Calculated properties

Calculations on Ni2RuW(100) surface in I-4m2 (7.4 Å film) with HSE03 yield an electronic DOS in a window of about ±0.2 eV centered on the Fermi energy of 0.709 states/eV per atom.